[r²SCAN+rVV10] a 2-atom Nb cluster on Pt(111), lowest flat-lying form (remark: the program warned about an electronic state): shortest Nb-Nb distance within the cluster = 3.23 Å, shortest distance to a surface Pt atom = 2.34 Å, net Bader charge on the cluster = 2.43 e, net Hirshfeld spin moment on the cluster = 0.8 μB, adhesion energy against the free cluster frozen in this shape (positive if bound) = 11.91 eV
[ωB97X-D3(BJ)] saddle point for the gas-phase Ta(CH₃)(OH)₂Cl₂ + H₂O → Ta(OH)₃Cl₂ + CH₄ protonolysis reaction, S = 0 pathway: Ta-C distance (breaking bond) = 2.39 Å, Ta-C Mayer bond order (breaking bond) = 0.62, H-O distance (breaking bond) = 1.21 Å, H-O Mayer bond order (breaking bond) = 0.48, Ta-O distance (forming bond) = 2.15 Å, Ta-O Mayer bond order (forming bond) = 0.58
[transition-state theory on r²SCAN+rVV10] pristine (110) facet of rutile-phase GeO₂, etch step COF2(g) → COF (on 1 O) + F (on 1 Ge) (COF2 breaking its C-F bond), cell area 1.07 nm² (remark: not checked against measurements; sensitive to the slab's thickness): log10 of the rate of crossing the barrier in s⁻¹ (from the gas at 1 Torr, per free site, 250 °C) = 2.1, log10 of the rate of crossing the barrier in s⁻¹ (from the gas at 1 Torr, per free site, 600 °C) = 1.8, log10 of the rate constant of crossing the barrier in s⁻¹ (from the adsorbed state, 25 °C) = 1.5, log10 of the rate constant of crossing the barrier in s⁻¹ (from the adsorbed state, 250 °C) = 6.2, log10 of the rate constant of crossing the barrier in s⁻¹ (from the adsorbed state, 600 °C) = 8.7
[rev-vdW-DF2] α-cristobalite SiO₂(101) slab bearing 4.9 single silanols (≡Si-OH) per square nanometer of surface, band of the bend of OH bonded to Si (mixed with the Si-O stretch of OH bonded to Si; motion of the slab's own bonds; the 3rd highest in wavenumber of 3 such; one mode per cell) at the reacting site before the step O-Ru(C5H5)(CO)2* + H2O → O-Ru(OH)(CO)2* + CpH (earlier: RuCpEt(CO)2 binds at O-H and loses Et as C2H6), 1.6 nm² surface cell (remark: such values missed their lab check in r2SCAN+rVV10): harmonic wavenumber = 859 cm-1
[r2SCAN] hafnium monocarbide (Fm3̄m, No. 225), interstitial Ag diffusion (remark: not checked against measurements): migration barrier (in all three dimensions) = 2.41 eV, solution energy at the highest saddle (against bulk Ag) = 10.94 eV, energy of the true interstitial above the lowest form, where it takes a host atom's site = 1.34 eV, migration barrier as a true interstitial, never resting on a host atom's site = 1.07 eV
[PBEsol + harmonic transition-state theory on rescaled r²SCAN geometries and vibrations] hafnium (P6₃/mmc, No. 194), interstitial F diffusion, approximately isotropic, value for the fastest direction, F₂ gas at 1 bar, hypothetical dilute solid solution with no compound phases (remark: not checked against measurements; beyond the dilute limit, so only a formal value): log10 of the permeability in atoms/(m s) (100 °C) = 45.7, log10 of the permeability in atoms/(m s) (400 °C) = 33.4, log10 of the permeability in atoms/(m s) (800 °C) = 27.8
[RPBE + harmonic transition-state theory on rescaled r²SCAN geometries and vibrations] NbSi2 (P6222), B migration by the interstitial mechanism, in the fastest direction, within the (001) plane, under 1 bar each of B2H6 and H2, as if the solution stayed dilute and no compound formed (remark: not checked against measurements; beyond the dilute limit, so only a formal value): log10 of the permeability in atoms/(m s) (800 °C) = 13.9
[HSE06-D3(BJ)//r²SCAN+rVV10] Si(111), with one H on each top Si atom, etch step (*Si)GeH2Cl + H2O(g) → *SiH + GeH2Cl(OH)(g) (H2O breaking the last Ge-Si back bond), 1.15 nm² cell (remark: its k-points omit Γ, so the gap may be too wide): lowest unoccupied level of the slab (after the step, with any gaseous product gone, relative to vacuum) = -3.42 eV